{"compound": "ordered Ge0.5Si1.5CN4", "space_group": "#6", "method": "PBEsol", "harmonic average of the effective mass of holes over crystal directions [m_e]": 1.079}
{"compound": "Bi3Sb3Se5S4", "system": "sheet", "method": "LAK", "harmonic average of the effective mass of holes over crystal directions [m_e]": 1.186}
{"compound": "BiSnSbTe4", "space_group": "#160", "method": "rev-vdW-DF2", "remark": "doubtful: the gap is so narrow that the bands may be inverted", "harmonic average of the effective mass of holes over crystal directions [m_e]": 0.076}
{"compound": "BaS2", "space_group": "#15", "method": "PBE", "harmonic average of the effective mass of holes over crystal directions [m_e]": 1.423}